Task: estimate the PBEsol result for Rh₃Li [Imm2, #44].
Answer: ρ_max/ρ_min over crystal directions 2.43, minimum eigenvalue of the electron-phonon resistivity tensor ρ_e-ph at room temperature 7.70 μΩ cm, 300 K nanowire resistivity for a square cross section 8 nm on a side 10.6 μΩ cm, electron mean free time in the Drude model at room temperature 10.5 fs, plasma frequency (PBEsol) 6.39 eV and electron-phonon resistivity at 77 K in the Ziman approximation 1.51 μΩ cm

Q: What does PBEsol give for InAuMg [F4̄3m, #216] (compare: mixture)?
A: The V_PBEsol is 22.12 Å3/atom and the PBEsol formation enthalpy ΔH_f at 0 K is -0.407 eV per atom.

Task: estimate the HSE06 result for Cu3Ga5As2Se6 [P-42m].
Answer: heat of formation -0.6 eV per atom

Task: estimate the r²SCAN+rVV10 with independent particles and HSE06's gap, at 589 nm result for BaGe₂Se₅ [Fd3̄m, #227].
Answer: birefringence Δn at 589 nm for a photon energy below the direct gap 0.000

Task: estimate the r²SCAN+rVV10 with independent particles and r²SCAN+rVV10's gap, where absorption reaches 1 per μm result for PtK₂Te [Cmcm, #63].
Answer: optical absorption edge taken at α = 1 μm⁻¹ 0.40 eV

Q: What does phonons alone in r²SCAN, at 300 K give for Sc₂GeS [I4₁/amd, #141]?
A: The electron λ_mfp (300 K, r2SCAN) is 19.1 nm.

Q: What does r²SCAN give for ordered Cs₀.₅Rb₀.₅Br₃ [R3̄m, #166]?
A: The magnetization M is 0.0 μ_B/atom.

Task: estimate the PBEsol result for PtRh₃P₂ [P4̄m2, #115].
Answer: logarithmically averaged phonon energy ħω_log 18.6 meV and λ⟨ω²⟩ 87 meV²

Task: estimate the r²SCAN result for SnCaTeO₆ [P312, #149].
Answer: heat of formation -1.9 eV per atom

Q: What does r²SCAN+rVV10 give for MgGeTe2 [R-3m]?
A: The magnetization M is 0.0 μ_B/atom.

Q: What does r²SCAN+D4 give for 2H-CdI2 [P-3m1]?
A: The ρ_calc is 5.53 g/cm^3 and the ΔE vs. competing phases is -80 meV per atom.
As measured, CdI2 (P-3m1) has a density of 5.67 g/cm³ (α (C6)).

Q: What does linear response in PBEsol give for AuPtRa₂ [Amm2, #38]?
A: The electron-phonon coupling constant λ is 0.26.